{"formula": "bixbyite indium sesquioxide", "sg": "Ia-3", "case": "Ca replacing In, charge +1, spin 1, on the In site with 6 O at a mean 2.18 Å, about Ci symmetry, nucleus: Ca with 6 O at 2.28 to 2.37 Å, part of the defect, 2.37 Å from the atom with the most spin", "xc": "PBEsol on HSE06 geometries", "remark": "a lower, rearranged state exists; the isotropic part lacks core polarization", "isotropic ⁴³Ca hyperfine coupling a [MHz]": 1.76, "axial ⁴³Ca hyperfine coupling b (A∥ = a + 2b) [MHz]": -0.16}